compound, case, functional, remark, result
gas-phase reaction Y(OMe)3 + NH3 → Y(NH2)(OMe)2 + MeOH, -, ωB97M(2)//PBE0-D3(BJ), not checked against measurements, ΔH_rxn at 298 K 80.2 kJ mol⁻¹
the gas-phase reaction Ge(NEt2)2 → GeH(NEt2) + EtN=CHMe, -, CCSD(T)//PBE0-D3(BJ), not checked against measurements, ΔH_rxn at 298 K 112.5 kJ mol⁻¹
the gas-phase reaction GaMe2(StBu) → GaMe2(SH) + Me2C=CH2, -, ωB97M-V//PBE0-D3(BJ), not checked against measurements, ΔH_rxn at 298 K 65.2 kJ mol⁻¹; Gibbs energy change on reaction at 298 K and 1 bar 9 kJ mol⁻¹; Gibbs energy change on reaction at 500 K and 1 bar -31 kJ mol⁻¹; Gibbs energy change on reaction at 700 K and 1 bar -70 kJ mol⁻¹
the gas-phase reaction AlH(CH3)2 → Al(CH2)(CH3) + H2, -, ωB97M(2)//PBE0-D3(BJ), not checked against measurements, Δ_rH(298 K) 274.7 kJ mol⁻¹
gas-phase reaction Te(OiPr)2 + H2O → Te(OH)(OiPr) + iPrOH, -, r2SCAN-D4//PBE0-D3(BJ), not checked against measurements, ΔH_rxn at 298 K 12.3 kJ mol⁻¹
homogeneous gas-phase silylation step In(CH3)3 + SiHCl3 → In(SiCl3)(CH3)2 + CH4, -, PBE0-D3(BJ)//ωB97X-D3(BJ), not checked against measurements, Δ_rH(298 K) -68.5 kJ mol⁻¹
gas-phase reaction cyclo[C(CH2CH3)(SiI3)CHCHCHCH] → cyclo[CHCHCHCHCI(CH2CH3)] + SiI2, -, RPBE//PBE0-D3(BJ), not checked against measurements, Δ_rH(298 K) 199.5 kJ mol⁻¹
the gas-phase reaction GaMe2(OiPr) + NH3 → GaMe(NH2)(OiPr) + CH4, -, CCSD(T)//PBE0-D3(BJ), not checked against measurements, ΔH_rxn at 298 K -52.1 kJ mol⁻¹
the gas-phase reaction SiMe2(NMe2)2 + H2O → SiMe2(NMe2)(OH) + HNMe2, -, r2SCAN-D4//PBE0-D3(BJ), not checked against measurements, ΔH_rxn at 298 K -46.3 kJ mol⁻¹
gas-phase ligand exchange Rh(acac)(cod) + AlH3 → RhH(cod) + AlH2(acac), "acac: acetylacetonate, cod: 1,5-cyclooctadiene", r2SCAN-D4//ωB97X-D3(BJ), not checked against measurements, Δ_rH(298 K) -76.7 kJ mol⁻¹
gas-phase reaction Zn(OMe)2 + NH3 → Zn(NH2)(OMe) + MeOH, -, CCSD(T)//PBE0-D3(BJ), not checked against measurements, ΔH_rxn at 298 K 10.3 kJ mol⁻¹
the gas-phase reaction Zr(NHEt)(NMe2)3 → ZrH(NMe2)3 + HN=CHMe, -, ωB97M-V//PBE0-D3(BJ), not checked against measurements, ΔH_rxn at 298 K 175.9 kJ mol⁻¹; Gibbs energy change on reaction at 298 K and 1 bar 129 kJ mol⁻¹; Gibbs energy change on reaction at 500 K and 1 bar 95 kJ mol⁻¹; Gibbs energy change on reaction at 700 K and 1 bar 59 kJ mol⁻¹
gas-phase reaction cyclo[CH(CH2CH3)CH2CH2CH2CH2CH2] → cyclo[CH(CH2CH3)CH2CH2CH2CHCH] + H2, -, rev-vdW-DF2//PBE0-D3(BJ), not checked against measurements, Δ_rH(298 K) 109.4 kJ mol⁻¹
gas-phase reaction SiH3(NMe2) + NH3 → SiH3(NH2) + HNMe2, -, PBE0-D3(BJ), not checked against measurements, "ΔH_rxn at 298 K 4.2 kJ mol⁻¹; ΔrS(298 K, 1 bar) 17 J/(mol K)"
gas-phase reaction TiCl3(StBu) → TiCl3(SH) + Me2C=CH2, -, ωB97M(2)//PBE0-D3(BJ), not checked against measurements, ΔH_rxn at 298 K 89.5 kJ mol⁻¹
the gas-phase reaction ZnH(iPr) → ZnH2 + propene, -, ωB97M-V//PBE0-D3(BJ), not checked against measurements, ΔH_rxn at 298 K 80.0 kJ mol⁻¹; Gibbs energy change on reaction at 298 K and 1 bar 39 kJ mol⁻¹; Gibbs energy change on reaction at 500 K and 1 bar 11 kJ mol⁻¹; Gibbs energy change on reaction at 700 K and 1 bar -17 kJ mol⁻¹
gas-phase reaction Te(NMe2)2 + NH3 → Te(NH2)(NMe2) + HNMe2, -, CCSD(T)//PBE0-D3(BJ), not checked against measurements, ΔH_rxn at 298 K 14.2 kJ mol⁻¹
gas-phase reaction AlCl2(StBu) → AlCl2(SH) + Me2C=CH2, -, ωB97M-V//PBE0-D3(BJ), not checked against measurements, ΔH_rxn at 298 K 69.5 kJ mol⁻¹; Gibbs energy change on reaction at 298 K and 1 bar 13 kJ mol⁻¹; Gibbs energy change on reaction at 500 K and 1 bar -27 kJ mol⁻¹; Gibbs energy change on reaction at 700 K and 1 bar -67 kJ mol⁻¹
gas-phase reaction In(iPr)3 → InH(iPr)2 + propene, -, CCSD(T)//PBE0-D3(BJ), not checked against measurements, ΔH_rxn at 298 K 82.3 kJ mol⁻¹
the gas-phase reaction Ta(NMe2)5 + H2S → Ta(NMe2)4(SH) + HNMe2, -, ωB97M-V//PBE0-D3(BJ), not checked against measurements, ΔH_rxn at 298 K -39.1 kJ mol⁻¹; Gibbs energy change on reaction at 298 K and 1 bar -49 kJ mol⁻¹; Gibbs energy change on reaction at 500 K and 1 bar -55 kJ mol⁻¹; Gibbs energy change on reaction at 700 K and 1 bar -60 kJ mol⁻¹
gas-phase reaction Al(N(CH3)2)2Cp → AlH(N(CH3)2)Cp + CH3NCH2, -, RPBE//PBE0-D3(BJ), not checked against measurements, Δ_rH(298 K) 84.1 kJ mol⁻¹
the gas-phase reaction TeEt2 + H2O → TeEt(OH) + C2H6, -, CCSD(T)//PBE0-D3(BJ), not checked against measurements, ΔH_rxn at 298 K 28.5 kJ mol⁻¹
gas-phase reaction PH2Ph → PH + C6H6, -, r2SCAN-D4//PBE0-D3(BJ), not checked against measurements; a structure keeps a stray imaginary mode, ΔH_rxn at 298 K 188.6 kJ mol⁻¹
gas-phase reaction NH3 + Si(OH)3(Si(OH)3) → SiH(OH)3 + Si(OH)3(NH2), "second reactant: a molecular model of an oxygen vacancy, which is an Si-Si bond; surface modeled: silica", PW6B95-D3(BJ)//ωB97X-D3(BJ), not checked against measurements, Δ_rH(298 K) -87.4 kJ mol⁻¹
gas-phase oxidative addition Ru(cymene) + HCl → RuH(cymene)Cl, cymene: p-cymene, PBE0-D3(BJ)//ωB97X-D3(BJ) (ωB97X-V for some structures), the same calculation in ωB97M-V missed its lab check on transition metals' reaction enthalpies, Δ_rH(298 K) -242.5 kJ mol⁻¹
exchange reaction PtCl2(CO)2(g) + AlH(CH3)2(g) → PtHCl(CO)2(g) + Al(CH3)2Cl(g), -, PBE0-D3(BJ)//ωB97X-D3(BJ), not checked against measurements, Δ_rH(298 K) -147.4 kJ mol⁻¹
gas-phase reaction Ga(tBu)3 + NH3 → Ga(tBu)2(NH2) + isobutane, -, r2SCAN-D4//PBE0-D3(BJ), not checked against measurements, ΔH_rxn at 298 K -93.4 kJ mol⁻¹
the gas-phase reaction cyclo[C(CH3)CH2CH2CH2CH2CH] → cyclo[C(CH3)CHCH2CH2CHCH] + H2, -, PBE0-D3(BJ), not checked against measurements, Δ_rH(298 K) 127.8 kJ mol⁻¹; entropy change of the reaction at 298 K and 1 bar 125 J/(mol K)
gas-phase silylation Ti(N(CH3)2)3Cp + SiH4 → Ti(N(CH3)2)2(SiH3)Cp + HN(CH3)2, -, r2SCAN-D4//ωB97X-D3(BJ), not checked against measurements, Δ_rH(298 K) 64.1 kJ mol⁻¹
gas-phase reaction Pt(CH3)3Cp → Pt(CH3)2 + cyclo[CH(CH3)CHCHCHCH], -, r2SCAN+rVV10//PBE0-D3(BJ), not checked against measurements, Δ_rH(298 K) 153.7 kJ mol⁻¹
gas-phase reaction SiH3Me + NH3 → SiH2Me(NH2) + H2, -, ωB97M(2)//PBE0-D3(BJ), -, ΔH_rxn at 298 K -36.3 kJ mol⁻¹
gas-phase reaction CH2CHCHCHCCH → CHCCHCHCCH + H2, -, RPBE//PBE0-D3(BJ), not checked against measurements, Δ_rH(298 K) 168.8 kJ mol⁻¹